With r2SCAN+rVV10, we obtain for AgB2Cu4Pd11 [Pm, monoclinic] (close pair) (remark: doubtful: the cells may differ in a second way, such as a distortion that only some of them made, so their differences needn't come from the stated change) an average DOS within approximately ±0.4 eV of the Fermi level of 0.422 states/eV per atom and a defect pairing energy (negative when pairing is favourable) of -0.296 eV.